Calculated properties

At the r2SCAN level, BaCu3O4 [Pm-3n] shows a density of states within about 0.4 eV of the Fermi level of 0.515 states/eV per atom.

According to HISS, the neutral selenium self-interstitial (Se_i) in Y8Si3Te3Se [R-3m, #166] (30-site supercell) has a density of states within about 0.4 eV of the Fermi level of 0.263 states/eV per atom.

According to PBEsol, cobalt replacing ruthenium (Co_Ru) in Hf2RuSi2 [C2/m, #12] (1 out of 6) has a density of states within about 0.4 eV of the Fermi level of 0.506 states/eV per atom.

At the rev-vdW-DF2 level, a neutral Te vacancy in PtSeTe [P3m1] (27-atom cell) shows a density of states within about 0.4 eV of the Fermi level of 0.434 states/eV per atom.

At the LDA level, rhenium replacing tungsten (Re_W) (next to 1 S and 5 Se) in TaW3S3Se5 [P1, #1] (1 out of 6) shows a density of states within about 0.4 eV of the Fermi level of 0.304 states/eV per atom.

At the r²SCAN+rVV10 level, iron replacing manganese (Fe_Mn) (next to 6 Al and 6 Mn) in gamma2-Mn5Al8 [R3m, #160] (1 out of 10) shows a density of states within about 0.4 eV of the Fermi level of 0.488 states/eV per atom, a spin polarisation near the Fermi level of -24.23 %, a net spin moment of the cell of 27.61 μB and a largest spin moment on one atom of 3.328 μB.

According to PBEsol, ScNi9In2 [C2/m, #12] has a density of states within about 0.4 eV of the Fermi level of 1.141 states/eV per atom, a spin polarisation near the Fermi level of -17.84 % and a largest spin moment on one atom of 0.278 μB.

According to HSE03, zirconium replacing titanium (Zr_Ti) (site 4 of 4) in HfTi4NbN6 [Pm, #6] (1 out of 8) has a density of states within about 0.4 eV of the Fermi level of 0.321 states/eV per atom.

At the r2SCAN level, Ti3Zn3N [Fd-3m, #227] shows a density of states within about 0.4 eV of the Fermi level of 0.683 states/eV per atom.

According to LDA+SOC, Mn5Ga6 [Immm] has a density of states within about 0.4 eV of the Fermi level of 0.830 states/eV per atom, a largest spin moment on one atom of 2.471 μB and a largest orbital moment on one atom, in size of 0.046 μB.

According to PBEsol, LaPtGa2Al4 [P4/mmm] has a density of states within about 0.4 eV of the Fermi level of 0.217 states/eV per atom.

At the HSE06 level, TaCo3 [I4/mmm] shows a density of states within about 0.4 eV of the Fermi level of 0.463 states/eV per atom.

According to PBEsol, phosphorus replacing tellurium (P_Te) (site 1 of 2) in Pd13Te3 [Fd-3m, #227] (1 out of 6) has a density of states within about 0.4 eV of the Fermi level of 0.614 states/eV per atom.

According to r2SCAN, a neutral palladium-on-copper antisite defect (Pd_Cu) in RbPdCuF5 [Imma, #74] (32-site supercell) (remark: doubtful) has a density of states within about 0.4 eV of the Fermi level of 0.133 states/eV per atom, a spin polarisation near the Fermi level of -60.26 %, a net spin moment of the cell of 0.968 μB and a largest spin moment on one atom of 1.420 μB.

At the HSE06 level, ruthenium replacing indium (Ru_In) in φ-AgIn2 [I4/mcm, #140] (doped with 6.25% ruthenium) shows a density of states within about 0.4 eV of the Fermi level of 0.363 states/eV per atom.

According to r²SCAN+SOC, zirconium replacing niobium (Zr_Nb) in NbVMo6 [P4/mmm, #123] (1 out of 4) has a density of states within about 0.4 eV of the Fermi level of 0.545 states/eV per atom.